Compound; Symmetry; Case; Method; Remark; Result
amorphous In-Ga-Zn-O (In:Ga:Zn = 1:3:2); -; "Ga atom (bonded to 5 O; 3.73 Å from the defect) at an O vacancy holding one H (charge +1; as H on metal; the missing O was bonded to 2 In, 1 Ga and 1 Zn; nearest metals In at 2.1 Å, In at 2.2 Å, Ga at 2.2 Å, Zn at 2.6 Å and Zn at 3.6 Å)"; r²SCAN; "not checked against measurements; a learned potential made the glass; without the cell's charged background, about 0.2 eV higher per unit of positive charge; with the core hole its sign may differ"; "initial-state contribution to the Ga 1s binding energy shift from the average over Ga atoms in the defect-free film 0.49 eV; initial-state Ga 1s core-level shift (CLS) from the same atom's binding energy in the pristine structure 0.15 eV"
CoCp2 adsorbed on α-quartz SiO2(0001) with 9.7 geminal silanols per nm²; -; adsorbed as the whole molecule, 0.70 per square nanometre; r2SCAN+rVV10; -; "E_def(surface) 0.17 eV; adsorbate distortion energy 0.02 eV; interaction energy of adsorbate and substrate frozen in their adsorbed geometries -0.70 eV; nonlocal correlation contribution to the adsorption energy (dispersion) -0.39 eV"
bond scission in MoCl₅* giving MoCl₄* + Cl* on Si-terminated tetragonal MoSi₂(112) after adsorption of an additional 16.9 Si atoms nm⁻²; -; surface cell area 1.24 nm²; harmonic transition-state theory on r2SCAN+rVV10//rev-vdW-DF2; "the same calculation in rev-vdW-DF2 missed its lab check on clean surfaces' barriers; the layer has a lower arrangement that the search missed; the surface itself rearranges; counts from the reactant's rearranged layer; the top may be too high, as its layer is in a higher form than the reactant's; may be too fast, as any rise to the separated fragments isn't counted"; log10 of the fraction of gas-phase collisions with the surface that lead to reaction at 300 °C 0.0
rock salt tin monophosphide; Fm-3m; -; RPBE; not checked against measurements; squared Drude plasma energy 71.0 eV²